{"compound": "surface reaction H₂O(ads) → OH(ads) + H(ads) on Cp-covered Ir(211) (1.6 Cp nm⁻²)", "system": "slab area 1.82 × 10⁻¹⁴ cm² per cell", "method": "r2SCAN+rVV10//rev-vdW-DF2", "remark": "not checked against measurements", "surface reaction energy ΔE, each adsorbate in its own cell [eV]": -0.81}
{"compound": "reaction NiCp(NO)* + H* → Ni(NO)* + CpH* on Ni/Si-terminated NiSi(010) (axes b < a < c)", "method": "RPBE//rev-vdW-DF2", "remark": "this method puts whole depositions too far uphill", "surface reaction energy ΔE, each adsorbate in its own cell [eV]": -0.24}
{"compound": "the reaction AlH(CH3)2* → Al(CH3)2* + H* on Al/Co-terminated CoAl(110) precovered with 3.3 CH2CHCH2 per nm²", "system": "0.91 nm² cell", "method": "r2SCAN+rVV10//rev-vdW-DF2", "remark": "this method puts whole depositions too far uphill; the slab's lower magnetic state isn't used", "surface reaction energy ΔE, each adsorbate in its own cell [eV]": -0.20}
{"compound": "SiH₂I₂* → SiHI₂* + H* over Si-terminated tetragonal WSi₂(112) in the presence of 4.0 N(CH₃)₂ per nm²", "system": "slab area 1.24 × 10⁻¹⁴ cm² per cell", "method": "optB88-vdW//rev-vdW-DF2", "remark": "not checked against measurements", "surface reaction energy ΔE, each adsorbate in its own cell [eV]": -0.40}